Simulation summary

crystal & space group & case & functional & remark & result \\
\hline
Sb2O2ICl & C2/m & - & r2SCAN meta-GGA & - & computed least direct gap 2.62 eV \\
Hg1 Li2 Se2 & C2/m & - & r2SCAN+rVV10 & without LO-TO splitting & highest zone-center phonon 382 cm⁻¹ \\
H1 Mg1 P1 & C2 & - & G0W0 from r2SCAN & - & least direct gap by G0W0 from r2SCAN 3.87 eV; excess of the least direct gap over the band gap by G0W0 from r2SCAN 0.39 eV \\
Ce1 O7 P2 & Pca2_1 & - & r2SCAN meta-GGA & - & electronic permittivity 3.36; lowest optical vibration at Γ 22 cm⁻¹; highest vibration at Γ, with the longitudinal shift 1211 cm⁻¹; mean frequency of the polar vibrations 226 cm⁻¹ \\
PbZrS3 & Pnma & gap: HSE06, wavelength: 589, thickness: 500 & r2SCAN with independent particles and HSE06's gap & - & spread of the onset of absorption between polarisations 0.02 eV; absorption coefficient at 589 nm 4.20 per μm; limiting solar efficiency of a film 500 nm thick 19.9 %; electronic permittivity by independent particles 10.06 \\
ScHSe & P-6m2 & - & HSE06 hybrid DFT & - & computed band gap 1.47 eV \\
Sn(NH3)2Br2 & Imm2 & - & r2SCAN meta-GGA & - & electronic permittivity by r2SCAN 4.04 \\
Ba7 Ho2 O24 Ti7 & R3 & - & r2SCAN meta-GGA & - & formation energy -3.43 eV per atom \\
β-copper thiocyanate & P6_3mc & - & r2SCAN meta-GGA & - & formation energy 0.14 eV per atom \\
Hf3 N1 Zn1 & Cmcm & - & r2SCAN+rVV10 & - & width of the hyperbolic range of photon energy 0.00 eV; chroma C* 5; lightness L* 75; redness a* -2; yellowness b* 5; least plasma energy over polarisations 2.70 eV \\
Cu1 Ge1 P3 Si1 & Cc & temperature: 300, doping: 20 & r2SCAN meta-GGA & - & conductivity mass with 10²⁰ electrons per cm³ at 300 K 0.37 mₑ; complexity factor with 10²⁰ electrons per cm³ at 300 K 3.4; peak power factor with electrons at 300 K for 10 fs along the best axis 19.9 μW/(cm K²); conductivity mass with 10²⁰ holes per cm³ at 300 K 0.41 mₑ; complexity factor with 10²⁰ holes per cm³ at 300 K 4.8; peak power factor with holes at 300 K for 10 fs along the best axis 30.4 μW/(cm K²) \\
As1 Cd1 In4 Rb2 & Pmmn & - & r2SCAN+rVV10 & - & density 5.66 g/cm³; energy above competing phases 43 meV/atom; cohesive energy 2.39 eV/atom; states at Fermi level 0.22 per eV per atom \\
Al1 O6 Rb1 Si2 & C222_1 & - & DFT-LDA & - & density 2.94 g/cm³ \\
Ba2 Bi1 K1 O1 & P4/mmm & - & DFT (PBEsol) & - & rise of pressure for each kelvin at fixed volume and 300 K by PBEsol 2.85 MPa/K; adiabatic warming under pressure at 300 K by PBEsol 16.9 K/GPa \\
Rb2KGe3Cl9 & P-1 & - & r2SCAN+rVV10 & - & volume 28.9 Å³ per atom \\
HfTiSi2 & Amm2 & - & phonons alone in r2SCAN, at 300 K & - & mean free path of electrons at 300 K in r2SCAN 16.0 nm \\
I1 Nb1 Te4 & P-1 & - & r2SCAN+D4 & - & density 6.07 g/cm³; energy above competing phases -2 meV/atom \\
half-Heusler ScNiSb & F-43m & - & r2SCAN meta-GGA & - & volume 18.7 Å³ per atom \\
Ba1 Hg2 Na3 & P6/mmm & - & r2SCAN meta-GGA & - & share of sunlight that a flat surface absorbs 26 %; plasmonic quality −ε1/ε2 at 555 nm 0.90; reflectance at 555 nm 67 %; transmittance of daylight through a film 10 nm thick 46 %; contrast of the reflectance between polarisations at 555 nm 26 points; ratio of the second-greatest to the greatest of the three principal plasma energies 1 \\
Ca2 Hg1 N1 & P6_3/mmc & - & r2SCAN+rVV10, from the optical spectrum & - & plasma energy of the free electrons 4.54 eV \\
HoAg2Ga & F-43m & - & r2SCAN meta-GGA & - & density 9.70 g/cm³; states at Fermi level 0.371 per eV per atom \\
gallium orthoarsenate & I4_1md & - & a calculation of effective masses (r2SCAN on HSE06's structure, without spin-orbit coupling) & - & hole mass in the lightest direction 1.31 mₑ; hole mass in the heaviest direction 2.30 mₑ; holes' distance to the next band at their edge 0.57 eV; electrons' least distance to the next band, among the states near their edge 3.74 eV; holes' least distance to the next band, among the states near their edge 0.48 eV \\
K3Tl5Cu12Te16 & P4/mmm & wavelength: 555, thickness: 200 & DFT (PBEsol) & - & redness a* -7; yellowness b* -8; chroma C* 10; share of sunlight that a flat surface absorbs 53 %; transmittance of daylight through a film 200 nm thick 1 %; width of the hyperbolic range of photon energy 0.69 eV \\
Ce1 Cl2 F2 & I4/mmm & - & r2SCAN+rVV10 & - & density 3.02 g/cm³; energy above competing phases 123 meV/atom; cohesive energy 4.79 eV/atom \\